Simulation summary

orthorhombic Al3As2InSb2 in Cmm2, #35
functional: TASK
calculated largest gap near EF: 1.466 eV
calculated HOMO-LUMO gap: 1.466 eV

stannite-type Cu2S4SiZn, Cl substitutional on S, 1 out of 16
functional: r²SCAN
calculated largest gap near EF: 1.353 eV
calculated HOMO-LUMO gap: 0.000 eV
experimental value: undoped Cu2S4SiZn (orthorhombic, wurtzite-derived, Pmn21): band gap 2.94 eV

orthorhombic Cd3HgS3Se in Amm2, #38
functional: HSE06
calculated largest gap near EF: 1.402 eV
calculated HOMO-LUMO gap: 1.402 eV

trigonal Bi2O6Sr in P-31m, #162, Se substitutional on O, 1 out of 18
functional: HSE06
calculated largest gap near EF: 1.613 eV
calculated HOMO-LUMO gap: 1.613 eV
experimental value: undoped Bi2O6Sr (PbSb2O6 type, P-31m): band gap 1.93 eV

orthorhombic INaO3 in Pnma, #62, neutral Na vacancy, supercell of 40 atoms
functional: HSE06
calculated largest gap near EF: 2.519 eV
calculated HOMO-LUMO gap: 2.383 eV
net spin magnetic moment per cell: 1 Bohr magnetons
maximum local spin moment: 0.467 Bohr magnetons

Cs2Rb2OBr2 in I4/mmm
functional: DD-PBE0
calculated largest gap near EF: 3.779 eV
calculated HOMO-LUMO gap: 3.779 eV

SiO2 in P212121
functional: HSE06
calculated largest gap near EF: 7.401 eV
calculated HOMO-LUMO gap: 7.401 eV
experimental value: SiO2 (amorphous, fused silica): band gap 9.0 eV (298 K)

monoclinic CdMgO5Zn3 in Cm, #8, neutral O vacancy (site 4 of 5), supercell of 30 atoms
functional: HSE06
calculated largest gap near EF: 2.692 eV
calculated HOMO-LUMO gap: 2.692 eV

B2AsP in P-4m2, neutral As-on-B antisite, 32-atom cell
functional: r2SCAN+rVV10
calculated largest gap near EF: 0.397 eV
calculated HOMO-LUMO gap: 0.000 eV

monoclinic K2PbTe4Zr in P2/m, #10, neutral Pb-on-Te antisite (next to 3 K, 1 Pb and 2 Zr), supercell of 32 atoms
functional: DD-r2SCANH
calculated largest gap near EF: 0.993 eV
calculated HOMO-LUMO gap: 0.993 eV

vysotskite (PdS) in P42/m, #84, Br substitutional on S, 1 out of 16
functional: HSE06
calculated largest gap near EF: 0.662 eV
calculated HOMO-LUMO gap: 0.000 eV
experimental value: undoped PdS (P42/m): band gap 1.6 eV

monoclinic CuLaO3 in P21/c, #14, neutral O vacancy (site 3 of 3), supercell of 40 atoms
functional: HSE06
remark: doubtful
calculated largest gap near EF: 1.477 eV

orthorhombic Mg2NiO4 in Imma, #74
functional: HSE06
calculated largest gap near EF: 2.086 eV
calculated HOMO-LUMO gap: 2.086 eV

ScGaMgO4 in R3m
functional: PBE0
calculated largest gap near EF: 5.700 eV
calculated HOMO-LUMO gap: 5.700 eV

orthorhombic MgO in Ibam, #72, F substitutional on O (site 1 of 3), 1 out of 24
functional: HSE06
calculated largest gap near EF: 4.367 eV
calculated HOMO-LUMO gap: 0.000 eV
experimental value: undoped MgO (rock-salt, Fm-3m): band gap 7.8 eV (approximate)

In2Ga6P3As5 in P1
functional: HSE06
calculated largest gap near EF: 1.351 eV
calculated HOMO-LUMO gap: 1.351 eV